DFT results

| crystal | space group | system | method | remark | result |
|---|---|---|---|---|---|
| Ge4Si3C | P3m1, no. 156 | (11-20) surface, 5.7 Å film | DFT (PBE) | - | density of states within about 0.2 eV of the Fermi energy 0.258 states/eV per atom |
| B2 CoFe | Pm-3m | (110) surface, 8.0 Å film | DFT (PBE) | - | density of states within about 0.2 eV of the Fermi energy 0.654 states/eV per atom; spin polarization near EF -60.96 %; maximum local spin moment 2.894 Bohr magnetons |
| chromium iron arsenide CrFeAs | P4/nmm, no. 129 | (1 0 0) surface, 7.1 Å film | DFT (PBEsol) | doubtful | density of states within about 0.2 eV of the Fermi energy 0.949 states/eV per atom; spin polarization near EF -15.45 %; maximum local spin moment 2.718 Bohr magnetons |
| tetragonal caesium superoxide | - | (1 0 0) surface, 8.9 Å film | DFT (PBE) | - | density of states within about 0.2 eV of the Fermi energy 2.147 states/eV per atom |
| titanium ruthenium oxide TiRuO4 | Cmmm, no. 65 | (0 1 0) surface, 13.3 Å film | r2SCAN meta-GGA | - | density of states within about 0.2 eV of the Fermi energy 0.314 states/eV per atom; spin polarization near EF -89.65 %; maximum local spin moment 1.132 Bohr magnetons |
| intermetallic AgCuNiSn | Pmn21, no. 31 | (1 0 0) surface, 6.5 Å film | DFT (PBEsol) | - | density of states within about 0.2 eV of the Fermi energy 0.547 states/eV per atom |
| damiaoite (PtIn2) | - | - | revPBE | - | density of states within about 0.2 eV of the Fermi energy 0.395 states/eV per atom; Fermi-surface average of vF 11.04 10⁵ m/s |
| intermetallic MnFePdNi | P4mm, no. 99 | (1 1 0) surface, 3.8 Å film | DFT (PBEsol) | - | density of states within about 0.2 eV of the Fermi energy 0.905 states/eV per atom; spin polarization near EF -49.07 %; maximum local spin moment 3.863 Bohr magnetons |
| FeB-type YNi | - | - | DFT (PBEsol) | - | density of states within about 0.2 eV of the Fermi energy 0.750 states/eV per atom |
| tetragonal tungsten silicide | - | (1 0 1) surface, 9.0 Å film | DFT (PBE) | - | density of states within about 0.2 eV of the Fermi energy 0.448 states/eV per atom |
| In (indium metal) | I4/mmm, no. 139 | (1 0 0) surface, 15.4 Å film | r2SCAN meta-GGA | doubtful | density of states within about 0.2 eV of the Fermi energy 0.360 states/eV per atom |
| Nb3AsP2 | Imm2, no. 44 | (0 1 0) surface, 10.1 Å film | DFT (PBE) | - | density of states within about 0.2 eV of the Fermi energy 0.595 states/eV per atom |
| 1H-CaAlSi | P-6m2 | (11-20) surface, 12.6 Å film | r2SCAN meta-GGA | - | density of states within about 0.2 eV of the Fermi energy 0.345 states/eV per atom |
| cobalt hafnium zirconium silicide Co4HfZrSi4 | C2/m, no. 12 | (0 1 0) surface, 7.5 Å film | DFT (PBE) | - | density of states within about 0.2 eV of the Fermi energy 1.047 states/eV per atom |
| lithium silver tantalum telluride LiAgTa2Te6 | C2/m, no. 12 | - | DFT (PBE) | doubtful | density of states within about 0.2 eV of the Fermi energy 0.150 states/eV per atom |
| titanium niobium nitride Ti5NbN6 | C2/m, no. 12 | (1 0 0) surface, 13.5 Å film | DFT (PBE) | - | density of states within about 0.2 eV of the Fermi energy 0.392 states/eV per atom |
| WPtNi | Imm2 | (010) surface, 5.6 Å film | DFT (PBE) | - | density of states within about 0.2 eV of the Fermi energy 1.462 states/eV per atom |
| intermetallic HfMo | Cmmm, no. 65 | (0 1 0) surface, 9.8 Å film | rev-vdW-DF2 | - | density of states within about 0.2 eV of the Fermi energy 1.121 states/eV per atom |
| Hf2ZrS5Te | Cm | - | PBE+D3(BJ) | doubtful | density of states within about 0.2 eV of the Fermi energy 0.098 states/eV per atom |
| PtSeTe | P3m1, no. 156 | freestanding sheet, 5 layers | optB88-vdW | - | density of states within about 0.2 eV of the Fermi energy 0.298 states/eV per atom |
| Sb2Te3 (diantimony tritelluride) | Immm, no. 71 | (1 0 0) surface, 8.6 Å film | DFT (PBE) | doubtful: the cells may differ in a second way, such as a distortion that only some of them made, so their differences needn't come from the stated change | density of states within about 0.2 eV of the Fermi energy 0.435 states/eV per atom |
| D022 VNi3 | - | (1 0 0) surface, 3.5 Å film | WC | - | density of states within about 0.2 eV of the Fermi energy 1.589 states/eV per atom |
| rock salt hafnium(III) nitride | - | - | r2SCAN meta-GGA | - | density of states within about 0.2 eV of the Fermi energy 0.289 states/eV per atom; Fermi-surface average of vF 11.37 10⁵ m/s |
| hafnium zirconium nitride HfZr2N3 | I4/mmm, no. 139 | (0 0 1) surface, 6.9 Å film | DFT-LDA | - | density of states within about 0.2 eV of the Fermi energy 0.359 states/eV per atom |